We ran r²SCAN on an In atom (bonded to 5 O at 2.01 to 2.26 Å) in amorphous In-Ga oxide (In:Ga = 1:2) (defect-free, quenched sample 4) (remark: such values missed their lab check, which had only other elements; a learned potential made the glass) and found that its ¹¹⁵In NMR quadrupolar coupling parameter C_Q is -282 MHz and its asymmetry parameter of the nuclear quadrupole interaction is 0.76.

We ran HSE06 on r2SCAN geometries on an In atom (bonded to 6 O; to 5 O without the defect; 3.70 Å from the defect) at an O vacancy (charge +2; the missing O was bonded to 4 In and 1 Zn; nearest metals Zn at 2.3 Å, In at 2.4 Å, In at 2.4 Å, In at 2.5 Å and In at 2.8 Å) in indium zinc oxide (amorphous, 2 In per 1 Zn) (remark: such values missed their lab check, which had only other elements; a learned potential made the glass; includes a lasting rearrangement of the glass) and found that its ¹¹⁵In NMR quadrupolar coupling parameter C_Q is 175 MHz.

We ran LAK on r2SCAN geometries on an In atom (bonded to 5 O; to 6 O without the defect; 3.23 Å from the defect) at interstitial H (charge +1; as a hydroxyl; nearest metals In at 2.6 Å, In at 2.7 Å, In at 2.8 Å, Zn at 3.0 Å and In at 3.1 Å) in indium zinc oxide (amorphous, 1 In per 1 Zn) (remark: such values missed their lab check, which had only other elements; a learned potential made the glass) and found that its ¹¹⁵In NMR quadrupolar coupling parameter C_Q is -365 MHz.

When an In atom (neighbours O at 2.03, 2.08, 2.09 and 2.10 Å; nearest metal In at 3.13 Å; 2.41 Å from the defect) at an O vacancy (charge +2; the missing O was bonded to 4 In; nearest metals In at 2.2 Å, In at 2.4 Å, In at 2.5 Å, In at 2.7 Å and In at 3.6 Å) in amorphous In-Ga-Zn-O (In:Ga:Zn = 4:1:1) is calculated with r²SCAN (remark: such values missed their lab check, which had only other elements; a learned potential made the glass), the ¹¹⁵In NMR quadrupolar coupling parameter C_Q is -200 MHz and the asymmetry parameter of the nuclear quadrupole interaction is 0.65.